Calculated properties

At the r2SCAN level, Lu- and Nb-codoped o-HfO2 (Pca2₁), Lu at 3.12% and Nb at 3.12% of the cation sublattice (fully relaxed Hf30LuNbO64 supercell, one special quasi-random structure) shows an average clamped static dielectric constant of 22.2, a static dielectric constant for E ∥ a (long axis), clamped cell of 19.7, a clamped static relative permittivity along b of 24.2 and an ε33^S (static, polar axis c) of 22.6. According to r2SCAN, tetragonal (P42/nmc) ZrO2 with Ca on 6.25% of the cation sites and compensating vacancies on 3.12% of the O sites (clamped to the polar phase's (111) plane at +2% biaxial strain, in its own lowest orientation, one quasi-random Zr30Ca2O62 cell) (remark: the same calculation in r2SCAN+rVV10 missed its lab check; the tetragonal cell is distorted, and is tetragonal only on average) has an average clamped static dielectric constant of 33.9, a static ε^S33 in the film frame, fourfold axis at ~55° to the film normal of 27.1, a smallest principal static relative permittivity, strain-clamped of 24.5, an intermediate principal low-frequency dielectric constant at constant strain, ionic plus electronic of 29.1 and a greatest principal value of the static relative permittivity tensor at zero strain change of 48.1. According to PBEsol, scandium-doped tetragonal HfO2 (space group P42/nmc) with Sc on 6.25% of its cation sites and compensating vacancies on 1.56% of its O sites (on a (001) polar-phase template at -3% epitaxial strain, in its own energetically favored orientation, one Hf30Sc2O63 quasirandom configuration) (remark: the same calculation in r2SCAN+rVV10 missed its lab check) has an average clamped static dielectric constant of 47.8, an out-of-plane static k value at fixed strain (4-fold axis perpendicular to the film plane) of 18.7, a smallest principal static relative permittivity, strain-clamped of 18.7, an intermediate principal low-frequency dielectric constant at constant strain, ionic plus electronic of 55.4 and a greatest principal value of the static relative permittivity tensor at zero strain change of 69.3. According to r2SCAN+rVV10 with PBEsol's Born charges and ε∞, rutile TiO2 with 1 Be for Ti and 1 O vacancy in 12 formula units (lowest arrangement found, stress-free, space group P1, the ideal rutile cell's axes a ≤ b, single domain at 0 K and fixed strain) (remark: this method missed its lab check; the cell is polar, so this may be a frozen ferroelectric's response; undoped rutile TiO2 comes out much too soft) has an average static dielectric constant of 122, an εa(0) of 87.9, a static dielectric constant along b of 82.4 and a static dielectric constant along c of 196. According to r2SCAN+rVV10, polar orthorhombic (Pca21) Hf0.5Zr0.5O2 with Er on 6.25% of the cation sites and compensating vacancies on 1.56% of the O sites ((001) film at -2% biaxial strain, one quasi-random Hf15Zr15Er2O63 cell) (remark: not checked against measurements) has an average clamped static dielectric constant of 21.5, a static dielectric constant perpendicular to the film plane at constant strain of 24.0, an average high-frequency dielectric constant ε∞ of 4.84, a static dielectric constant for E ∥ a (long axis), clamped cell of 18.5, a clamped static relative permittivity along b of 21.9 and an ε33^S (static, polar axis c) of 24.0. At the LDA level, perovskite-phase CaTiO3 with 2 niobium substituted for titanium and 1 calcium vacancy for every 8 formula units (lowest-energy config. found, stress = 0, SG P1, pseudocubic a ≤ b ≤ c, single domain, 0 K, const. strain) (remark: the same calculation in r2SCAN+rVV10 missed its lab check; the cell is polar, so this may be a frozen ferroelectric's response; r2SCAN+rVV10 overestimates undoped CaTiO3's permittivity) shows an average static dielectric constant of 101, an εa(0) of 106, a static dielectric constant along b of 119 and a static dielectric constant along c of 78.6. At the LDA level, t-phase (P42/nmc) HfO2 containing 6.25 at.% Sr on a cation basis and compensating V_O on 3.12% of the O sites, with Sr successively filling adjacent cation planes parallel to (001) of the polar phase (Hf30Sr2O62 periodic cell, no epitaxial constraint, relaxed lattice) (remark: the same calculation in r2SCAN+rVV10 missed its lab check; the tetragonal cell is distorted, and is tetragonal only on average) shows an average clamped static dielectric constant of 27.5, a smallest principal static relative permittivity, strain-clamped of 25.1, an intermediate principal low-frequency dielectric constant at constant strain, ionic plus electronic of 27.8 and a greatest principal value of the static relative permittivity tensor at zero strain change of 29.7. According to LDA, perovskite SrHfO3 ((111) film at +2% biaxial strain, space group P21/c, pseudocubic axes a ≤ b ≤ c, single domain at 0 K and fixed strain) (remark: not checked against measurements) has an average static dielectric constant of 31.1, a static εr perpendicular to the film surface of 27.7, an εa(0) of 29.8, a static dielectric constant along b of 29.8 and a static dielectric constant along c of 33.8. According to r2SCAN, polar orthorhombic (Pca21) HfO2 with Be on 3.12% of the cation sites and compensating vacancies on 1.56% of the O sites ((111) film at 0% biaxial strain, one quasi-random Hf31BeO63 cell) (remark: not checked against measurements) has an average clamped static dielectric constant of 21.6, a static dielectric constant perpendicular to the film plane at constant strain of 22.3, an average high-frequency dielectric constant ε∞ of 4.63, a static dielectric constant for E ∥ a (long axis), clamped cell of 18.9, a clamped static relative permittivity along b of 23.4 and an ε33^S (static, polar axis c) of 22.4. According to HSE06, t-phase (P42/nmc) HfO2 containing 6.25 at.% Al on a cation basis and compensating V_O on 1.56% of the O sites, with Al successively filling adjacent cation planes parallel to (001) of the polar phase (Hf30Al2O63 periodic cell, no epitaxial constraint, relaxed lattice) (remark: the same calculation in r2SCAN+rVV10 missed its lab check; the tetragonal cell is distorted, and is tetragonal only on average) has an average clamped static dielectric constant of 26.9, a smallest principal static relative permittivity, strain-clamped of 18.9, an intermediate principal low-frequency dielectric constant at constant strain, ionic plus electronic of 30.3 and a greatest principal value of the static relative permittivity tensor at zero strain change of 31.4. At the LDA level, polar orthorhombic (Pca21) HfO2 with La on 12.5% of the cation sites, Ce on 6.25% of the cation sites and compensating vacancies on 3.12% of the O sites (stress-free, one quasi-random Hf26La4Ce2O62 cell) (remark: the polar phase is strongly distorted) shows an average clamped static dielectric constant of 25.6, a static dielectric constant for E ∥ a (long axis), clamped cell of 22.8, a clamped static relative permittivity along b of 26.1 and an ε33^S (static, polar axis c) of 27.8. According to PBEsol, ZrO2 in the tetragonal P42/nmc phase with 6.25% gallium and 6.25% vanadium substitution on the cation sublattice (fully relaxed Zr28Ga2V2O64 supercell, one special quasi-random structure) (remark: the same calculation in r2SCAN+rVV10 missed its lab check; the tetragonal cell is distorted, and is tetragonal only on average) has an average clamped static dielectric constant of 35.9, a smallest principal static relative permittivity, strain-clamped of 21.1, an intermediate principal low-frequency dielectric constant at constant strain, ionic plus electronic of 39.5 and a greatest principal value of the static relative permittivity tensor at zero strain change of 47.0. At the r2SCAN level, monoclinic Hf0.5Zr0.5O2, space group P21/c, with Ti substituted on 6.25% of the cation sublattice (on a (001) polar-phase template at 0% epitaxial strain, in its own energetically favored orientation, one Hf15Zr15Ti2O64 quasirandom configuration) (remark: not checked against measurements) shows an average clamped static dielectric constant of 20.3, a static εzz at fixed strain, z along the film normal, the long axis along z and the twofold axis normal to z of 16.7, an average high-frequency dielectric constant ε∞ of 4.85, a smallest principal static relative permittivity, strain-clamped of 16.2, an intermediate principal low-frequency dielectric constant at constant strain, ionic plus electronic of 22.2 and a greatest principal value of the static relative permittivity tensor at zero strain change of 22.6. At the r2SCAN+rVV10 with PBEsol's Born charges and ε∞ level, KNbO3 with the perovskite structure ((001) film at +2% biaxial strain, space group Amm2, pseudocubic axes a ≤ b, single domain at 0 K and fixed strain) (remark: this method missed its lab check; the cell is polar, so this may be a frozen ferroelectric's response) shows an average static dielectric constant of 47.1, a static εr perpendicular to the film surface of 103, an εa(0) of 19.4, a static dielectric constant along b of 19.5 and a static dielectric constant along c of 103. According to LDA, Ca-doped polar orthorhombic Hf0.5Zr0.5O2 (Pca2₁) with Ca on 3.12% of cation sites and charge-compensating vacancies on 1.56% of O sites ((001) film, equibiaxial strain -1%, one SQS realization, cell contents Zr16Hf15CaO63) (remark: not checked against measurements) has an average clamped static dielectric constant of 22.3, a static dielectric constant perpendicular to the film plane at constant strain of 24.2, an average high-frequency dielectric constant ε∞ of 5.27, a static dielectric constant for E ∥ a (long axis), clamped cell of 19.4, a clamped static relative permittivity along b of 23.5 and an ε33^S (static, polar axis c) of 24.2. At the r2SCAN level, t-ZrO2 (space group P42/nmc) with uncompensated vacancies on 1.56% of the O sublattice (pseudomorphic to the polar phase's (001) plane biaxially strained by 0%, adopting its own minimum-energy orientation, Zr32O63 cell) (remark: the same calculation in r2SCAN+rVV10 missed its lab check) shows an average clamped static dielectric constant of 59.0, a static permittivity normal to the film at fixed strain, with its fourfold axis in the film's plane of 80.3, a smallest principal static relative permittivity, strain-clamped of 17.9, an intermediate principal low-frequency dielectric constant at constant strain, ionic plus electronic of 77.7 and a greatest principal value of the static relative permittivity tensor at zero strain change of 81.4. At the r2SCAN+rVV10 level, polar orthorhombic (Pca21) Hf0.5Zr0.5O2 with Al on 6.25% of the cation sites, Gd on 6.25% of the cation sites and compensating vacancies on 3.12% of the O sites (stress-free, one quasi-random Hf14Zr14Al2Gd2O62 cell) (remark: linear only in small fields) shows an average clamped static dielectric constant of 29.3, a static dielectric constant for E ∥ a (long axis), clamped cell of 20.6, a clamped static relative permittivity along b of 27.2 and an ε33^S (static, polar axis c) of 40.3. According to r2SCAN+rVV10 with PBEsol's Born charges and ε∞, TiO2 in the rutile structure with Al on 2 of the Ti sites and 1 O site left vacant in 16 formula units ((110) film with in-plane lattice fixed to SnO2, most favorable arrangement found, P1 symmetry, a ≤ b in the ideal rutile frame, one domain, fixed-cell response at 0 K) (remark: this method missed its lab check; the rutile cell can't hold a distortion that may lower it; for one orientation of the dopants; the cell is polar, so this may be a frozen ferroelectric's response; undoped rutile TiO2 comes out much too soft) has an average static dielectric constant of 72.0, a static εr perpendicular to the film surface of 37.4, an εa(0) of 51.3, a static dielectric constant along b of 58.3 and a static dielectric constant along c of 107. At the HSE06 level, ZrO2 in the tetragonal P42/nmc phase with 3.12% magnesium and 6.25% tantalum substitution on the cation sublattice (fully relaxed Zr29Ta2MgO64 supercell, one special quasi-random structure) (remark: the same calculation in r2SCAN+rVV10 missed its lab check; functionals disagree widely) shows an average clamped static dielectric constant of 67.4, a smallest principal static relative permittivity, strain-clamped of 19.0, an intermediate principal low-frequency dielectric constant at constant strain, ionic plus electronic of 81.0 and a greatest principal value of the static relative permittivity tensor at zero strain change of 102.1. At the r2SCAN level, Pca2₁ HfO2 with 6.25% Y on cation sites and 3.12% F on anion sites (fully relaxed Hf30Y2O62F2 supercell, one special quasi-random structure) shows an average clamped static dielectric constant of 21.3, a static dielectric constant for E ∥ a (long axis), clamped cell of 18.8, a clamped static relative permittivity along b of 22.9 and an ε33^S (static, polar axis c) of 22.1. At the r2SCAN+rVV10 with PBEsol's Born charges and ε∞ level, an anatase cell of 16 TiO2 units with Sc occupying 3 of the Ti sites and 1 of the interstitial sites (lowest-energy config. found, stress = 0, SG P1, ideal anatase axes, a ≤ b, single domain, const. strain, T = 0 K) (remark: this method missed its lab check; the cell is polar, so this may be a frozen ferroelectric's response) shows an average static dielectric constant of 61.1, an εa(0) of 85.6, a static dielectric constant along b of 75.1 and a static dielectric constant along c of 22.6. According to r2SCAN, monoclinic (P21/c) ZrO2 with Nd on 6.25% of the cation sites and compensating vacancies on 1.56% of the O sites (clamped to the polar phase's (001) plane at +2% biaxial strain, in its own lowest orientation, one quasi-random Zr30Nd2O63 cell) (remark: not checked against measurements) has an average clamped static dielectric constant of 20.6, a static permittivity normal to the film at fixed strain, with its long axis in the film's plane and its twofold axis in the film's plane of 23.2, an average high-frequency dielectric constant ε∞ of 4.78, a smallest principal static relative permittivity, strain-clamped of 17.5, an intermediate principal low-frequency dielectric constant at constant strain, ionic plus electronic of 21.1 and a greatest principal value of the static relative permittivity tensor at zero strain change of 23.2. At the r2SCAN+rVV10 level, tetragonal (P42/nmc) Hf0.5Zr0.5O2 with Sc on 6.25% of the cation sites and compensating vacancies on 1.56% of the O sites (clamped to the polar phase's (111) plane at -2% biaxial strain, in its own lowest orientation, one quasi-random Hf15Zr15Sc2O63 cell) (remark: this method missed its lab check; the tetragonal cell is distorted, and is tetragonal only on average) shows an average clamped static dielectric constant of 33.4, a static ε^S33 in the film frame, fourfold axis at ~55° to the film normal of 35.9, a smallest principal static relative permittivity, strain-clamped of 18.6, an intermediate principal low-frequency dielectric constant at constant strain, ionic plus electronic of 37.3 and a greatest principal value of the static relative permittivity tensor at zero strain change of 44.3. At the r2SCAN level, polar orthorhombic (Pca21) Hf0.5Zr0.5O2 with Sc on 6.25% of the cation sites and compensating vacancies on 1.56% of the O sites (stress-free, one quasi-random Hf15Zr15Sc2O63 cell) shows an average clamped static dielectric constant of 23.4, a static dielectric constant for E ∥ a (long axis), clamped cell of 20.3, a clamped static relative permittivity along b of 24.8 and an ε33^S (static, polar axis c) of 25.1.